Crystal, Space group, Case, Functional, Remark, Result
amorphous InGaZnO4 of low density (4.75 g/cm³), -, "H atom (neighbours In at 1.86 Å (which has 4 O), In at 2.02 Å (5 O); nearest O at 2.77 and 2.82 Å) at an O vacancy holding one H (charge 0; as H on metal; the missing O was bonded to 2 In and 1 Ga; nearest metals Ga at 1.8 Å, In at 2.2 Å, In at 2.4 Å, Ga at 3.3 Å and Zn at 3.3 Å)", LAK on r2SCAN geometries, a learned potential made the glass; it may ionize in a larger cell; this form is never the stable one in HSE06, net s spin on the atom (in its PAW sphere) 0.013 electrons
"SiO2(101) (α-cristobalite, OCH3 coverage 4.9 nm⁻²)", -, "reaction SiMe3(NMe2) → SiMe3* + NMe2* (opening one of the surface's Si-O bonds; SiMe3(NMe2) = (dimethylamino)trimethylsilane), A = 1.63 nm², P = 10 Pa", transition-state theory on rev-vdW-DF2//r2SCAN+rVV10, "this method missed its lab check on sticking probabilities; a lower path may exist; a lower, reacted state exists; with estimated vibrations", log10 of the rate constant of the reaction from the adsorbed state in s⁻¹ (250 °C) -22.9
PtAg3, No. 221, -, r²SCAN, not checked against measurements, squared Drude plasma energy 51.1 eV²
reaction GaH2I(g) → GaHI(g) + H(g), -, -, r2SCAN-D4//ωB97X-D3(BJ), not checked against measurements, bond dissociation energy at 0 K 3.13 eV
aqueous cleavage of the Si-O bond of Si(OH)2-O in the ring Si(OH)2O(Si(OH)2O)2 (a cluster model of strained SiO2) by F⁻, -, "3 additional explicit water molecules, 1 M etchant, associative mechanism", LC-ωPBE-D3(BJ)/SMD//B3LYP-D4, this method missed its lab check, "Gibbs energy barrier at 25 °C (largest rise from the reactants or any minimum reached first) 59.9 kJ/mol; log10 of the Eyring rate per bond in s⁻¹ (25 °C, 1 mol/L of etchant) 2.3"
monoclinic zirconium(IV) oxide, No. 14, "As substituting for Zr, charge +1, atom: Zr with 7 O at 2.04 to 2.32 Å, 3.9 Å from the defect", HSE06 ΔSCF on r2SCAN geometries, "such values missed their lab check, which had only other elements", core-level Zr 3d binding-energy shift (relative to the perfect crystal) 0.47 eV
the gas-phase ligand exchange MoO2Cl2 + AlI3 → MoO2ClI + AlClI2, -, -, PW6B95-D3(BJ)//ωB97X-D3(BJ), not checked against measurements, reaction enthalpy at 298 K -11.0 kJ/mol
ruthenium monosilicide (RuSi), No. 221, "random vacancies on the Si sublattice, c = 2.8/100 per lattice site, or 6% relative to Si sites only", PBEsol, -, density of states at the Fermi level 0.21 states/(eV atom)
reaction Rh(EtCp)(cod)(g) + 15 (CH3)2NNH2(g) → Rh(s) + 15 CH3NCH2(g) + 15 HCN(g) + 51/2 H2(g), -, "cod: 1,5-cyclooctadiene", optB88-vdW//rev-vdW-DF2, "this method missed its lab check, putting depositions too far uphill", electronic reaction energy 26.54 eV; reaction free energy with each gas at 1 bar (200 °C) -8.57 eV; reaction free energy with each gas at 1 bar (300 °C) -14.33 eV; reaction free energy with each gas at 1 bar (400 °C) -20.18 eV
solid Ru(C10H18N2P)2(nbd) (C10H18N2P has SMILES CC(C)(C)c1n[n-]c(C(C)(C)C)p1), -, "molecular crystal, P-1, Z = 2 (primitive cell), ordered model of the disordered structure", r2SCAN-D4//rev-vdW-DF2, the same calculation in rev-vdW-DF2 missed its lab check on differences between like compounds, static sublimation energy (no vibrations) 133.9 kJ/mol; sublimation enthalpy at 298 K (estimated as the static energy minus 2RT) 128.9 kJ/mol; D4 dispersion part of the static sublimation energy 104.3 kJ/mol
the hcp Ru(0001) / C40 VSi2(0001) junction, -, "listed from the bottom up, matched at 3:1 surface cells, strained by up to 1.7%, close-packed rows parallel", PBEsol + Landauer transport, the same calculation in r2SCAN missed its lab check on sharp joins of pure metals; an idealized interface, specific resistance 2.59 fΩ m²; mean electron reflection probability (incident from the lower Ru) 85.9 %; mean electron reflection probability (incident from the upper VSi2) 39.7 %; Landauer conductance per area 0.2424 ×10¹⁵ S/m²
Ca adatom on suspended graphene with a 5-7 tilt grain boundary (misorientation angle 21.8°), -, at the energy maximum along the penetration reaction coordinate, r2SCAN+rVV10, -, distance from the sheet's mid-plane 0.06 Å; Bader charge of Ca 1.35 e; Hirshfeld moment of Ca 0.00 μB; net spin moment 0 μB; shortest Ca-C distance 2.02 Å; deformation energy of the sheet 10.00 eV